DFT results

Q: What does r2SCAN give for dilute-limit P incorporation in PtB (platinum monoboride) [R3̄m, no. 166]?
A: The heat of solution of P on B's site is 0.40 eV, the heat of solution of P on B's site at saturation is 2.68 eV, the change of volume by one atom of P on B's site is 7.2 Å³ and the binding energy of P on B's site with a vacancy is 0.79 eV.